Simulation summary

LAK predicts that silver thiophosphate [Pmn2₁, no. 31] (remark: doubtful: it includes the strain energy of another functional's geometry) has a formation energy of -0.33 eV/atom.

DFT-PBEsol predicts that Ga2AlP2As [I-4m2] has a bulk modulus of 80 GPa.